{"formula": "bare molybdenum(110) versus amorphous SiO₂, OH coverage 4.1 nm⁻²", "case": "initial uptake of MoCl5 after the inhibitor tris(dimethylamino)(methyl)silane (100 Pa; a full layer wherever it stays), p_precursor = 10 Pa", "xc": "transition-state theory on rev-vdW-DF2//r²SCAN+rVV10 (no better than guessing on published processes)", "remark": "this method missed its lab check on sticking probabilities; first steps on ideal surfaces, not a film's selectivity; one patch of a glass that a learned potential made; the slab has a lower form; this approach missed its lab check on selectivity; uptake on Mo(110) may be too high; uptake on SiO2 is rough", "log10(R_Mo(110)/R_SiO₂) for uptake at 250 °C": 5.0}